DFT results

Within r2SCAN+rVV10, Sn2HgBaCl8 [P-1] is found to have an E_form of -1.52 eV atom⁻¹.
Al7Ir5Ca6 [P63/mcm] was studied in DFT (r2SCAN), where its E_form equals -0.71 eV atom⁻¹.
Within DFT (r2SCAN), Sn2GaIn6 [C2/m] is found to have an E_form of 0.07 eV atom⁻¹.
Within DFT (r2SCAN), SrFe4As12 [Im-3] is found to have an E_form of -0.26 eV atom⁻¹.
Within DFT (r2SCAN), AlAg6 [C2/m] is found to have an E_form of -0.02 eV atom⁻¹.
Within DFT (r2SCAN), Al11Sr3 [Immm] is found to have an E_form of -0.20 eV atom⁻¹.
Ag2La5Sb [I4/mcm] was studied in DFT (r2SCAN), where its E_form equals -0.50 eV atom⁻¹.
C28H22N2Nd2O18 [P-1] was studied in r2SCAN+rVV10, where its E_form equals -0.75 eV atom⁻¹.
Within DFT (r2SCAN), Y5PtGa2 [Pbam] is found to have an E_form of -0.73 eV atom⁻¹.
CuY6Te2 [P-62m] was studied in r2SCAN+rVV10, where its E_form equals -0.75 eV atom⁻¹.
Within r2SCAN+rVV10, TmGdCs2S4 [P-3m1] is found to have an E_form of -2.16 eV atom⁻¹.
Within DFT (r2SCAN), Au2Mn [I4/mmm] is found to have an E_form of -0.30 eV atom⁻¹.
Within DFT (r2SCAN), FeCrLaP2 [I-4m2] is found to have an E_form of -0.91 eV atom⁻¹.
Within DFT (r2SCAN), IrB3 [P-6m2] is found to have an E_form of 0.00 eV atom⁻¹.
Within r2SCAN+rVV10, Ga2AuCuTe4 [I-4] is found to have an E_form of -0.27 eV atom⁻¹.
AuAgHf2 [Pmma] was studied in DFT (r2SCAN), where its E_form equals -0.35 eV atom⁻¹.
Within DFT (r2SCAN), IrNi2Sr2 [C2/c] is found to have an E_form of -0.10 eV atom⁻¹.
Within DFT (r2SCAN), Ti6ZnIn3 [P21/m] is found to have an E_form of -0.21 eV atom⁻¹.
Within r2SCAN+rVV10, C24H24I2S2Si2 [P-1] is found to have an E_form of -0.04 eV atom⁻¹.
Within DFT (r2SCAN), GaPd5Mn2 [Pbam] is found to have an E_form of -0.57 eV atom⁻¹.
Within DFT (r2SCAN), K2AuPuO6 [I4/mmm] is found to have an E_form of -1.78 eV atom⁻¹.
Al3AuFe2 [P4/mmm] was studied in DFT (r2SCAN), where its E_form equals -0.24 eV atom⁻¹.
Within DFT (r2SCAN), IrRuV2 [Cmcm] is found to have an E_form of -0.47 eV atom⁻¹.
Within DFT (r2SCAN), Zn2AgPt2 [P4/mbm] is found to have an E_form of -0.42 eV atom⁻¹.
CaI2·4H2O [P21/c] was studied in r2SCAN+rVV10, where its E_form equals -1.25 eV atom⁻¹.
Y5Sb4 [P63/mcm] was studied in r2SCAN+rVV10, where its E_form equals -1.16 eV atom⁻¹.
SnAgSbSe3 [P21/m] was studied in r2SCAN+rVV10, where its E_form equals -0.25 eV atom⁻¹.
Within DFT (r2SCAN), Cs2NaPrF6 [Fm-3m] is found to have an E_form of -3.50 eV atom⁻¹.
Within DFT (r2SCAN), RuCrTlO6 [P312] is found to have an E_form of -1.33 eV atom⁻¹.
Er3B5O12 [Pmna] was studied in DFT (r2SCAN), where its E_form equals -3.21 eV atom⁻¹.
Within DFT (r2SCAN), NbMn3Na4S8 [R-3m] is found to have an E_form of -1.20 eV atom⁻¹.
Cs2TeSe8 [P-1] was studied in r2SCAN+rVV10, where its E_form equals -0.46 eV atom⁻¹.